Simulation summary

Q: What does rev-vdW-DF2 give for the formation of cyclo[C(CH<sub>3</sub>)(Si)CHCHCHCH]* and H* from cyclo[C(CH<sub>3</sub>)(SiH)CHCHCHCH]* on the Sc/Si-terminated ScSi(010) slab (bulk axes c < a < b)?
A: The Si-H bond length in the transition state (breaking bond) is 2.64 Å, the imaginary frequency of the transition state (magnitude, rigid slab) is 377 cm-1, the net charge on the adsorbate at the saddle point (Bader partitioning) is -1.30 e and the zero-point energy correction to the forward activation energy is -0.08 eV.

Q: What does r²SCAN give for Cd1 Se1 (P6<sub>3</sub>mc) (B4 structure, fully relaxed (pure) shear in the (0001)[1-100] system)?
A: The ε<sub>⊥</sub> (normal to the slip plane) at shear strain γ = 1.4% is 0.0 %, the ε<sub>⊥</sub> (normal to the slip plane) at shear strain γ = 3.5% is 0.0 %, the ε<sub>⊥</sub> (normal to the slip plane) at shear strain γ = 7% is 0.0 %, the ε<sub>⊥</sub> (normal to the slip plane) at shear strain γ = 10.5% is 0.0 %, the ε<sub>⊥</sub> (normal to the slip plane) at shear strain γ = 14% is 0.0 % and the ε<sub>⊥</sub> (normal to the slip plane) at shear strain γ = 17.5% is -0.2 %.

Task: estimate the HISS result for vanadium (V, which isn't a vacancy) on Zn's site in wurtzite ZnO (P63mc) (net spin 0 μB at charge +3 and 1 μB at charge +2) (remark: this method missed its lab check).
Answer: trap level E<sub>t</sub> − E<sub>v</sub> (3+/2+) 0.72 eV and trap depth E<sub>c</sub> − E<sub>t</sub> (3+/2+) 2.74 eV

Task: estimate the PBEsol on HSE06 geometries result for an oxygen-site vacancy next to lithium at the gallium position in monoclinic Ga<sub>2</sub>O<sub>3</sub> (charge +2, spin 1, on the Ga site with 4 O at a mean 1.84 Å and the O site with 3 Ga at a mean 1.91 Å, about Cs symmetry, nucleus: Ga with 6 O at 1.92 to 2.06 Å, 2.02 Å from the atom with the most spin, mean of 2 alike).
Answer: spin density integrated over the atom's Voronoi cell -0.005 electrons

Task: estimate the DD-RSH-CAM result for palladium at an interstitial site in alpha-quartz GeO<sub>2</sub> (P3<sub>1</sub>21) (remark: a lower state may be missing; less sure for a partly filled d or f shell; the host's gap may be too wide; this method missed its lab check).
Answer: trap level E<sub>t</sub> − E<sub>v</sub> (3+/2+) 1.52 eV, trap depth E<sub>c</sub> − E<sub>t</sub> (3+/2+) 6.86 eV, trap level E<sub>t</sub> − E<sub>v</sub> (2+/+) 3.10 eV, trap depth E<sub>c</sub> − E<sub>t</sub> (2+/+) 5.28 eV, trap level E<sub>t</sub> − E<sub>v</sub> (−/2−) 8.06 eV and trap depth E<sub>c</sub> − E<sub>t</sub> (−/2−) 0.32 eV

Q: What does r²SCAN give for Cr substituting for Al at the Σ3 (111)[1-10] symmetric tilt grain boundary in RuAl with the CsCl structure (Al-site substitution at the loosest site, GB area per solute 0.62 nm²) (remark: not checked against measurements)?
A: The E<sub>seg</sub> vs. substitutional solute in bulk RuAl (E<sub>seg</sub> < 0: segregation favored) is 0.09 eV.

Task: estimate the HSE result for a single F-for-O substitution in an amorphous oxide with cation composition In:Ga:Zn = 3:2:1 (site-averaged value) (remark: a learned potential made the glass; not checked against measurements; a lower hop is often missed; one hop doesn't show how mobile it is).
Answer: lowest E<sub>m</sub> for one F hop, q = +1 1.49 eV

Q: What does PBEsol on r²SCAN+rVV10 geometries give for a wurtzite-type Al<sub>0.67</sub>Sc<sub>0.33</sub>N(0001) capacitor with Ti-terminated TiN(111) electrodes at zero bias (8 cation planes thick, ordered alloy with zigzag chains of the rarer cation, rock-salt TiN strained to fit the film, single domain, with Y in place of all the outermost cations at its top interface, polarized toward the top interface) (remark: not checked against measurements; the electrode is strained by up to 5.6%; an interface reacted)?
A: The Φ<sub>n</sub>(top interface) − Φ<sub>n</sub>(stoichiometric top interface) is -0.67 eV.

Q: What does RPBE give for the Mo-terminated A15 Mo3Si(001) / 7 F atoms per nm² / Mo2Si-terminated A15 Mo3Si(001) junction (written bottom/top, parallel close-packed rows) (remark: the same calculation in r2SCAN missed its lab check; an idealized interface; a lower structure may exist)?
A: The work of separation at the weakest cut is 1.49 J/m².

Task: estimate the r²SCAN result for hydrogen at an interstitial site next to niobium at the tungsten position in tungstenite (WS<sub>2</sub>) (P6<sub>3</sub>/mmc) (2H polytype, at the measured lattice, charge 0, C2v symmetry, local vibrational mode: the 3rd highest of 5).
Answer: harmonic frequency shift on replacing the defect's hydrogen with deuterium -208.5 cm-1 and harmonic H/D frequency ratio with the defect's H replaced by D 1.378

Q: What does PBEsol on rescaled r²SCAN geometries give for interstitial O paired with F sitting off-centre in the Rh vacancy in Rh (Fm-3m) (supercell of 108 sites, d(F–O) = 2.22 Å, no host neighbors in common, CN(F–Rh) = 3, CN(O–Rh) = 3) (remark: not checked against measurements; may include binding to the vacancy beside F; the interaction reaches far, so further shells and periodic images may matter)?
A: The E<sub>bind</sub> (> 0 attractive, < 0 repulsive) is 1.349 eV.

Q: What does RPBE on r²SCAN geometries give for nickel diffusing by the vacancy mechanism in C1 Zr1 (Fm-3m) (substitutional on the Zr site, paired with V_Zr) (remark: the same calculation in r2SCAN missed its lab check; a lower path may be missing)?
A: The E<sub>a</sub> for diffusion at constant c<sub>v</sub> is 1.84 eV.

Q: What does r²SCAN give for an O atom (neighbours Ga at 2.12 Å (which has 5 O), In at 2.12 Å (6 O), In at 2.17 Å (5 O), In at 2.18 Å (4 O); 3.75 Å from the defect) at an O vacancy with one H 2.6 Å away (charge 0; as H on metal; the missing O was bonded to 4 In; the metals nearest to the vacant site are In at 2.1 Å, In at 2.2 Å, In at 2.6 Å, In at 2.7 Å and Ga at 3.6 Å) in reduced-density amorphous InGaZnO<sub>4</sub> (ρ = 5.53 g cm⁻³) (remark: not checked against measurements; a learned potential made the glass; this form is never the stable one in HSE06)?
A: The isotropic ¹⁷O hyperfine constant a<sub>iso</sub> is -35.5 MHz, the oxygen-17 principal hyperfine parameter A of smallest magnitude is -25.0 MHz, the principal value of A(¹⁷O) with the second-largest magnitude is -25.2 MHz and the ¹⁷O hyperfine tensor eigenvalue of greatest magnitude is -56.3 MHz.

Q: What does r²SCAN on r²SCAN+rVV10 geometries give for intact adsorbed SiMe3(NH2) on adsorbate-free Cu(111) (coverage = 1.14/nm2)?
A: The work function after adsorption is 3.63 eV.

Q: What does r²SCAN on PBEsol geometries give for randomly placed I atoms on Ir sites in Ir (Fm-3m) (2.9 per 100 lattice sites)?
A: The approximate Ir share of the projected DOS at the Fermi level is 99 % and the approximate I share of the projected DOS at the Fermi level is 1 %.

Task: estimate the binary-encounter-Bethe (BEB) theory on G0W0 levels//ωB97X-D3(BJ) result for gaseous BF2(NH2) (name: aminodifluoroborane) (remark: not checked against measurements).
Answer: electron energy at which the ionization cross section peaks 102 eV